{"formula": "tetragonal Pb3Ca2Ge3", "sg": "P-4m2", "xc": "PET-MAD-S 1.6 (machine-learned potential)", "lowest optical phonon at the zone centre (negative if imaginary) [cm⁻¹]": -73.46}
{"formula": "tetragonal LuSi2NbO8", "sg": "I-4m2", "xc": "DFT-PBE", "lowest optical phonon at the zone centre (negative if imaginary) [cm⁻¹]": 126.9, "mean electronic relative permittivity": 4.533, "long-wavelength refractive index (mean over directions)": 2.129, "birefringence (extraordinary less ordinary index)": 0.091}
{"formula": "NbSe2 (niobium diselenide)", "case": "two-dimensional (2D) nanosheet", "xc": "DFT-r2SCAN", "lowest optical phonon at the zone centre (negative if imaginary) [cm⁻¹]": 129.4}
{"formula": "rhombohedral YLiS2", "sg": "R-3m", "xc": "DFT-PBEsol", "lowest optical phonon at the zone centre (negative if imaginary) [cm⁻¹]": 164.8, "mean electronic relative permittivity": 6.187, "long-wavelength refractive index (mean over directions)": 2.487, "birefringence (extraordinary less ordinary index)": -0.220}
{"formula": "trigonal Mn3HgS2Te2", "sg": "P3m1", "xc": "PET-OMat-S (machine-learned potential)", "lowest optical phonon at the zone centre (negative if imaginary) [cm⁻¹]": 20.71}
{"formula": "zincblende gallium arsenide", "sg": "F-43m", "case": "+4.5% uniaxial strain along [110]", "xc": "DFT (LDA)", "lowest optical phonon at the zone centre (negative if imaginary) [cm⁻¹]": 255.5}
{"formula": "rhombohedral Ag2Ge2O3", "sg": "R-3m", "case": "at 4.5 GPa", "xc": "PET-OMAD-S (machine-learned potential)", "lowest optical phonon at the zone centre (negative if imaginary) [cm⁻¹]": -150.0}
{"formula": "hexagonal Zn2Cd", "sg": "P6/mmm", "xc": "DFT-PBEsol", "lowest optical phonon at the zone centre (negative if imaginary) [cm⁻¹]": 42.13}
{"formula": "trigonal Cd2CaSb2", "sg": "P-3m1", "xc": "DFT-PBE", "lowest optical phonon at the zone centre (negative if imaginary) [cm⁻¹]": 45.20}
{"formula": "L12 Pd3Au", "sg": "Pm-3m", "xc": "DFT-r2SCAN", "lowest optical phonon at the zone centre (negative if imaginary) [cm⁻¹]": 121.6}
{"formula": "monoclinic Hg2Cd2S3Se", "sg": "Cm", "xc": "SevenNet-l3i5 (machine-learned potential)", "lowest optical phonon at the zone centre (negative if imaginary) [cm⁻¹]": 24.63}
{"formula": "Bi2IrAlO6", "sg": "P4/mmm", "xc": "MACE-MPA-0 (machine-learned potential)", "lowest optical phonon at the zone centre (negative if imaginary) [cm⁻¹]": -266.7}
{"formula": "wurtzite boron phosphide", "sg": "P63mc", "case": "-1% biaxial strain in the (0001) plane", "xc": "DFT-r2SCAN", "lowest optical phonon at the zone centre (negative if imaginary) [cm⁻¹]": 225.7}
{"formula": "MoP", "sg": "P-6m2", "case": "-3% uniaxial strain along [11-20]", "xc": "DFT-r2SCAN", "lowest optical phonon at the zone centre (negative if imaginary) [cm⁻¹]": 409.1}
{"formula": "hexagonal ZrN (zirconium nitride)", "sg": "P63/mmc", "case": "+1% uniaxial strain along [0001], other dimensions held", "xc": "DFT-r2SCAN", "lowest optical phonon at the zone centre (negative if imaginary) [cm⁻¹]": 169.6}
{"formula": "trigonal CdHgSe2", "sg": "P3m1", "case": "+3% shear strain between [1-100] and [0001]", "xc": "DFT-PBEsol", "lowest optical phonon at the zone centre (negative if imaginary) [cm⁻¹]": 24.09}
{"formula": "rhombohedral YScO3 (yttrium scandate)", "sg": "R32", "xc": "DFT-r2SCAN", "lowest optical phonon at the zone centre (negative if imaginary) [cm⁻¹]": 166.7}
{"formula": "PbGeC2", "sg": "P-4m2", "case": "+2% uniaxial strain along [110], other dimensions held", "xc": "DFT-PBEsol", "lowest optical phonon at the zone centre (negative if imaginary) [cm⁻¹]": 133.6}
{"formula": "rhombohedral Sn3SiO8", "sg": "R-3", "case": "+2.4% biaxial strain in the (0001) plane", "xc": "DFT-PBEsol", "lowest optical phonon at the zone centre (negative if imaginary) [cm⁻¹]": 93.98}
{"formula": "rhombohedral CoCuOSe", "sg": "R3m", "xc": "PET-MAD-S 1.6 (machine-learned potential)", "lowest optical phonon at the zone centre (negative if imaginary) [cm⁻¹]": 98.80}
{"formula": "Y2ScAlO6", "sg": "I4/m", "xc": "MACE-MPA-0 (machine-learned potential)", "lowest optical phonon at the zone centre (negative if imaginary) [cm⁻¹]": -208.4}
{"formula": "cubic YSrNa3Se4", "sg": "P-43m", "xc": "DFT-PBE", "lowest optical phonon at the zone centre (negative if imaginary) [cm⁻¹]": 46.78}
{"formula": "Cs2AgInCl6 double perovskite", "sg": "Fm-3m", "xc": "DFT-r2SCAN", "lowest optical phonon at the zone centre (negative if imaginary) [cm⁻¹]": 44.76}
{"formula": "tetragonal GeGa2Te4", "sg": "I-4m2", "xc": "DFT-PBE", "lowest optical phonon at the zone centre (negative if imaginary) [cm⁻¹]": -49.00}
{"formula": "fluorite magnesium fluoride", "sg": "Fm-3m", "xc": "DFT-PBE", "lowest optical phonon at the zone centre (negative if imaginary) [cm⁻¹]": 235.3}
{"formula": "hexagonal HfSiC2", "sg": "P63mc", "case": "+1% biaxial strain in the (10-10) plane", "xc": "DFT-r2SCAN", "lowest optical phonon at the zone centre (negative if imaginary) [cm⁻¹]": 49.51, "mean electronic relative permittivity": 10.90, "long-wavelength refractive index (mean over directions)": 3.301}
{"formula": "tetragonal AlInScN3", "sg": "I4mm", "xc": "DFT-PBEsol", "lowest optical phonon at the zone centre (negative if imaginary) [cm⁻¹]": -93.97}
{"formula": "orthorhombic TiZrSi2", "sg": "Cmmm", "xc": "PET-OMAD-S (machine-learned potential)", "lowest optical phonon at the zone centre (negative if imaginary) [cm⁻¹]": -63.37}
{"formula": "thortveitite-type magnesium pyroarsenate", "case": "+3% biaxial strain in the (010) plane", "xc": "DFT-PBE", "lowest optical phonon at the zone centre (negative if imaginary) [cm⁻¹]": -92.87}
{"formula": "orthorhombic InSc2N3", "sg": "Immm", "case": "at 6 GPa", "xc": "DFT-PBE", "lowest optical phonon at the zone centre (negative if imaginary) [cm⁻¹]": 139.0, "mean electronic relative permittivity": 9.393, "long-wavelength refractive index (mean over directions)": 3.065}
{"formula": "tetragonal Ni4RhMnMg2C2", "sg": "I4/mmm", "xc": "PET-OMat-S (machine-learned potential)", "remark": "not the ground state", "lowest optical phonon at the zone centre (negative if imaginary) [cm⁻¹]": 96.91}
{"formula": "GeSe (germanium selenide)", "case": "two-dimensional (2D) nanosheet", "xc": "DFT (LDA)", "lowest optical phonon at the zone centre (negative if imaginary) [cm⁻¹]": 67.46}